With binary-encounter-Bethe (BEB) theory on Hartree-Fock orbitals with an ωB97M-V threshold, we obtain for gaseous Ti(OMe)2 (name: dimethoxotitanium) (remark: not checked against measurements; Hartree-Fock's electronic state may differ from DFT's) a total electron-impact ionization cross section at 50 eV of 11.4 Å², a total electron-impact ionization cross section at 70 eV of 12.3 Å², a total electron-impact ionization cross section at 100 eV of 12.3 Å², a total electron-impact ionization cross section at 200 eV of 10.2 Å², a total electron-impact ionization cross section at 500 eV of 6.21 Å² and a total electron-impact ionization cross section at 1000 eV of 3.82 Å².

With r²SCAN+rVV10//PBE0-D3(BJ), we obtain for the gas-phase reaction HiPr-amd → CH3CH(CH3)NHC(CH3)NCHCH3 + CH3 (HiPr-amd: N,N'-diisopropylacetamidine) (remark: not checked against measurements) a reaction enthalpy at 298 K of 274.7 kJ/mol.

With hybrid DFT (HSE06), we obtain for a vacant O site near the interface of the HfO₂/SiO₂ stack on the (110) face of Si (in amorphous SiO₂, 2.5 Å from interface 1 with the upper Si(110) face, site coordinated by 2 Si) (remark: one site in one model; one charge is only metastable; not converged with the cell's size; this method missed its lab check; includes rebonding) a vertical level above valence band of Si (charge +1 to 0) of 1.81 eV, a relaxation energy after the vertical transition (charge +1 to 0) of 3.79 eV and a mass-weighted displacement ΔQ between the charge states (+1/0) of 14.5 amu^½ Å.

Calculations on an In atom (bonded to 5 O; 3.28 Å from the defect) at an O vacancy holding two H (charge 0; as two H on metals; the missing O was bonded to 3 In; nearest metals In at 2.0 Å, In at 2.1 Å, In at 2.3 Å, In at 2.8 Å and In at 3.3 Å) in a-InZnO (In:Zn = 5:1) with DFT (r2SCAN) (remark: not checked against measurements; a learned potential made the glass; with the core hole its sign may differ) yield an initial-state In 1s binding-energy shift (relative to its element's mean in the defect-free film) of 0.03 eV and an initial-state In 1s binding-energy shift (relative to the same atom without the defect) of -0.02 eV.

With r²SCAN+rVV10, we obtain for the etch step (*Si)SiF3 + HF(g) + NH3(g) → *SiH + NH3(g) + SiF4(g) (HF breaking the last Si-Si back bond, with NH3 as the proton's relay; once the site has reacted with 2 HF) on silicon (100)-(2×1) with a single hydrogen on each dimer atom (1.18 nm² surface cell) (remark: not checked against measurements) a co-adsorption energy of both molecules before reaction (negative if bound) of -0.99 eV, a reaction energy (from the separated reactants to the separated products) of -1.50 eV, a reaction energy (from the separated reactants to the adsorbed products, before desorption) of -1.99 eV and a desorption energy of both gaseous products of 0.50 eV.

Calculations on the gas-phase dissociative ionization e⁻ + Si(NMe2)3(NEtMe) → Si(NMe2)2(NEtMe) + NMe2⁺ + 2 e⁻ with r²SCAN-D4//ωB97X-D3(BJ) (remark: not checked against measurements; a ground state's spin is unsure; the ion is taken intact, though it has a lower isomer) yield a thermochemical threshold energy at 0 K of 12.44 eV.

With LAK on r²SCAN+rVV10 geometries, we obtain for 2H-stacked WS₂ (P63/mmc) in which chlorine substitutes for 1% of the sulfur atoms (impurity density 3.7×10²⁰ cm⁻³) (neutral dopants periodically arranged in the layered bulk, cell fixed to the undoped r2SCAN+rVV10 one, spin-orbit interaction omitted) (remark: not checked against measurements; its carriers are neither clearly free nor bound) a shift of the valence band edge on doping (aligned at the host's cores) of -0.016 eV, a spectral weight kept by the valence band edge of 99 %, a share of the valence band edge on Cl of 0.1 % and a spin splitting of the valence band edge (minority minus majority) of 0.015 eV.

Calculations on one argon atom captured by a single vacancy in cubic molybdenum in Im3̄m (nearest neighbors of Ar: 14 Mo) with PBEsol on rescaled r²SCAN geometries (remark: not checked against measurements) yield a binding energy of interstitial Ar to the vacancy (positive if they attract, without zero-point energy) of 7.41 eV and a binding energy of interstitial Ar to the vacancy (positive if they attract, with zero-point energy from r2SCAN) of 7.46 eV.

Calculations on two H at a single O vacancy site in amorphous In Zn oxide with In and Zn in the atomic ratio 1:1 (n = 5 electron-trap sites, E_F = E_CBM) with HSE06 (relaxed in HSE06) (remark: a learned potential made the glass; not checked against measurements) yield a share of sites whose stable charge is +2 of 100 %.

Calculations on Mo-substitutional Au in freestanding ML 2H-MoS₂ with r²SCAN+rVV10 with spin–orbit coupling (remark: such values missed their lab check) yield a transition level above valence band (0/-1) of 1.27 eV, a transition level below conduction band (0/-1) of 0.46 eV, a transition level relative to the vacuum level (0/-1) of -4.86 eV, a transition level above valence band (-1/-2) of 2.24 eV, a transition level below conduction band (-1/-2) of -0.51 eV and a transition level relative to the vacuum level (-1/-2) of -3.88 eV.

With transition-state theory on ωB97M-V//r²SCAN+rVV10, we obtain for bis(tert-butylimido)bis(dimethylamido)molybdenum adsorbed on a full inhibitor layer of acetylacetone (enol) (bound by Hacac + NH2* → C5H7O2* + NH3; 3.4 per nm²), less one molecule per cell, on amorphous Si₃N₄ with surface densities of 4.3 NH₂ and 4.3 NH per nm² (10 Pa gas pressure, 1.16 nm² cell) (remark: not checked against measurements; crowded by its periodic images; one patch of a glass that a learned potential made; the slab has a lower form; with estimated vibrations) a log10 of the equilibrium fractional coverage by the intact molecule, ignoring reactions (250 °C) of -7.0.

With a mean-field microkinetic model on r²SCAN+rVV10//rev-vdW-DF2 (worse than guessing on published processes), we obtain for thermal ALD of Ni2Si on Ni-terminated δ-Ni2Si(100) (axes b < a < c) from Ni(CO)4, then SiH3N(CH3)2 (doses: 10 Pa for 2 s then 100 Pa for 10 s, with 5 s purges) (remark: this model missed its lab check; growth from the precursor alone may be false; the model has no sink for the precursor's carbon, so any that stays limits growth; saturation is unsure, as dense layers rebuild the surface; unlimited, CVD-like growth from an endless supply of gas, off the film's composition, with solid C favoured) a net Ni growth per cycle (100 °C) of 210 atoms/nm², a net Si growth per cycle (100 °C) of 420 atoms/nm², a net Ni growth per cycle (200 °C) of 19000 atoms/nm², a net Si growth per cycle (200 °C) of 39000 atoms/nm², a net Ni growth per cycle (300 °C) of 160000 atoms/nm² and a net Si growth per cycle (300 °C) of 320000 atoms/nm².

Calculations on an O atom (bonded to 3 In; 3.20 Å from the defect) at interstitial H (charge +1; as a hydroxyl; nearest metals In at 2.7 Å, In at 2.7 Å, In at 2.8 Å, In at 3.2 Å and Ga at 3.4 Å) in amorphous multicomponent oxide with In, Ga and Zn cations in a mole ratio of 2:1:1 with DFT (r2SCAN) (remark: such values missed their lab check; a learned potential made the glass) yield a quadrupole coupling C_Q of ¹⁷O of 3.78 MHz and a field-gradient asymmetry η of 0.30.

With transition-state theory with Eckart tunneling on CCSD(T)//ωB97X-D3(BJ), we obtain for the gas-phase reaction between MoO₂Br₂ and CH₃ yielding MoO₂Br and CH₃Br by abstraction (remark: not checked against measurements; its basis overbinds saddles with such heavy atoms, so the barrier is probably too low) a log10 of the rate constant in cm³ molecule⁻¹ s⁻¹ (100 °C, high-pressure limit) of -20.2, a log10 of the rate constant in cm³ molecule⁻¹ s⁻¹ (200 °C, high-pressure limit) of -18.7, a log10 of the rate constant in cm³ molecule⁻¹ s⁻¹ (300 °C, high-pressure limit) of -17.6 and a log10 of the rate constant in cm³ molecule⁻¹ s⁻¹ (400 °C, high-pressure limit) of -16.9.

Calculations on Si-N hydrolysis of Si(OSiH₃)₂(OH)-NHSiH₃ (SiON cluster model) by H2O(l) (3 additional explicit water molecules, pure water, associative mechanism) with PBE0-D3(BJ)/SMD//B3LYP-D4 (remark: this method missed its lab check; ωB97M-V's Si-N barriers are far below those from measured etch rates) yield a Gibbs energy barrier at 25 °C (largest rise from the reactants or any minimum reached first) of 76.5 kJ/mol and a log10 of the Eyring rate per bond in s⁻¹ (25 °C, in pure water) of -0.6.

Calculations on interstitial H in amorphous In-Zn-O with an In/Zn atomic ratio of 1/2 (total charge +1, hydroxyl O with neighbours Zn (1.88 Å) and In (2.13 Å), 1.61 Å between H and the next O) with DFT (r2SCAN) (remark: a learned potential made the glass; this method's wavenumbers just missed their lab check) yield a harmonic O-H stretch wavenumber of 2719 cm-1, a O-H bond length of 1.016 Å and a Bader charge of H of 0.63 e.

Calculations on the reaction Si-O + H2O → Si-OH + H-O of one molecule with one Si-O bond in OH-containing amorphous SiO₂ (OH/Si molar ratio 1/6, cell composition Si₃₆O₇₅H₆) (for one 1.63 Å Si–O bond chosen for its low-energy transition state, attacked Si coordinated by 4 O, leaving O by 2 Si, Si–O–Si angle 138°) with r²SCAN on r²SCAN+rVV10 geometries (remark: barely checked against measurements; the glass is a bond-switching model; probably about 0.2 eV too low, to judge by coupled cluster on molecules) yield a transition-state energy (relative to the free gas and the empty glass) of 0.48 eV and an activation barrier (from the molecule's lowest state beside the bond) of 0.73 eV.

With PBE0-D3(BJ)//ωB97X-D3(BJ), we obtain for gaseous Ta(SiCl3)Cl4 (name: tetrachloro(trichlorosilyl)tantalum) (remark: not checked against measurements) a vertical ionization energy of 9.43 eV, an adiabatic ionization energy (the cation is rearranged) of 8.27 eV, a vertical electron affinity of 2.25 eV, an adiabatic electron affinity (the anion is rearranged) of 2.89 eV and an anion vertical detachment energy (the anion is rearranged) of 3.44 eV.

Calculations on gaseous GaCl2(OPh) (name: dichloro(phenoxo)gallium) with PBE0-D3(BJ)//ωB97X-D3(BJ) (remark: not checked against measurements) yield a vertical ionization energy of 8.60 eV, an adiabatic ionization energy of 8.11 eV, a vertical electron affinity of 0.44 eV, an adiabatic electron affinity of 1.93 eV and an anion vertical detachment energy of 3.46 eV.

Calculations on the gas-phase abstraction Ru(cymene)(chd) + H → Ru(cyclo[C(C(CH3)2)CHCHC(CH3)CHCH])(chd) + H2 (chd: 1,3-cyclohexadiene, cymene: p-cymene) with ωB97X-D3(BJ) yield a C-H distance (reacting bond in the first reactant) of 1.10 Å, a C-H Mayer bond order (reacting bond in the first reactant) of 0.92, a Hirshfeld charge on the Ru in the first reactant of 0.32 e and a Hirshfeld charge on the C at the reaction site in the first reactant of -0.03 e.

Calculations on a vacancy of O next to a vacancy of Si in α-quartz SiO2 in P3221 (net spin 0 μB at charge +2 and 1 μB at charge +1, in a metastable form at charge +1) with DFT (r2SCAN) (remark: one charge is never the lowest (negative U); an unsure charge correction) yield a mass-weighted displacement ΔQ between the charge states (+2/+1) of 3.51 amu^½ Å and a largest displacement of an atom between the charge states (+2/+1) of 0.49 Å.

Calculations on a nearest-neighbor Zr_Hf–V_O pair in monoclinic hafnium oxide (O site in a shell of 4 Hf, mean radius 2.20 Å, charge states +1 and 0 with net moments of 1 μB and 0 μB respectively, the +1 state being metastable) with DFT (r2SCAN) (remark: the host also self-traps holes; such values missed their lab check) yield an emission width at 0 K (hole capture at charge 0) of 0.47 eV.

Calculations on the Te(SiH₃) + Cl channel of gas-phase Te(SiH₃)Cl dissociation with ωB97M-V//ωB97X-D3(BJ) (remark: not checked against measurements) yield a bond dissociation energy at 0 K of 2.49 eV.

With scalar-relativistic r²SCAN, we obtain for an isolated pair of neutral Mn and I atoms (lowest electronic state found, spin-unrestricted) a net number of unpaired spins (1.3 Å apart) of 4, a net number of unpaired spins (1.4 Å apart) of 4, a net number of unpaired spins (1.5 Å apart) of 4, a net number of unpaired spins (1.6 Å apart) of 4, a net number of unpaired spins (1.8 Å apart) of 4 and a net number of unpaired spins (2 Å apart) of 4.

With rev-vdW-DF2, we obtain for BH adsorbed on Ir(111) (remark: this method missed its lab check) a formation energy (against BH3(g) and H2(g)) of -2.21 eV.

With PBE0-D3(BJ)//ωB97X-D3(BJ), we obtain for the gas-phase dissociative ionization e⁻ + Sn(vinyl)2 → Sn(vinyl)⁺ + C2H3 + 2 e⁻ (remark: not checked against measurements) a thermochemical threshold energy at 0 K of 9.46 eV.

With r²SCAN+rVV10, we obtain for a stack of amorphous HfO2 on monolayer WS2 (interface (1)) (remark: one small model of the interface; the same calculation in HSE06 missed its lab check) a valence band offset (VBM of monolayer WS2 less that of amorphous HfO2) of 0.78 eV and a conduction band offset (CBM of amorphous HfO2 less that of monolayer WS2) of 1.93 eV.

Calculations on the reaction SiN(CH3)2* → N(CH3)2* + Si* on Ru/Si-terminated CsCl-type RuSi(110) with rev-vdW-DF2 (remark: this method missed its lab check) yield an activation barrier from the adsorbed reactant of 1.23 eV.

Calculations on the reaction ethanedithiol → C2H5S2* + H* (by S-H scission, on the surface's metal atoms; ethanedithiol = 1,2-ethanedithiol) on bare TiN(100) (1.16 nm² cell, gas at 10 Pa) with transition-state theory on optB88-vdW//r²SCAN+rVV10 (remark: r2SCAN+rVV10 missed its lab check on sticking probabilities; a structure isn't fully relaxed; its electronic state is in doubt; with estimated vibrations) yield a Arrhenius activation energy of the reaction from the adsorbed state (250 °C) of 0.52 eV and a log10 of the rate constant of the reaction from the adsorbed state in s⁻¹ (250 °C) of 7.4.

With RPBE//r²SCAN+rVV10, we obtain for the reaction OH(surface) + HCl(g) → Cl(surface) + H2O(g) on hydroxylated anatase TiO2(001), with 4.7 terminal OH per nm², after replacing 3.1 OH per nm² by Cl (1.28 nm² cell) (remark: not checked against measurements) a mean reaction energy (from zero up to this coverage) of 0.00 eV and a mean reaction energy (from 1.6 per nm² up to this coverage) of 0.08 eV.

With hybrid DFT (HSE06), we obtain for Ga_Sn in rutile tin dioxide (charge 0, spin 1/2, about C2v symmetry, nucleus: Sn with 6 O at 2.05 to 2.09 Å, 4.75 Å from the atom with the most spin) (remark: the isotropic part lacks core polarization) a principal ¹¹⁹Sn hyperfine value (smallest in size) of 11.3 MHz, a principal ¹¹⁹Sn hyperfine value (middle in size) of 11.3 MHz and a principal ¹¹⁹Sn hyperfine value (largest in size) of 12.6 MHz.

Calculations on the gas-phase reaction WCl5Br → WCl5 + Br with a collision-limit estimate on PBE0-D3(BJ) (remark: not checked against measurements; spin-orbit coupling is treated only roughly) yield a log10 of an upper bound on the high-pressure rate constant in s⁻¹ (200 °C) of 0.8, a log10 of an upper bound on the high-pressure rate constant in s⁻¹ (300 °C) of 3.6 and a log10 of an upper bound on the high-pressure rate constant in s⁻¹ (400 °C) of 5.5.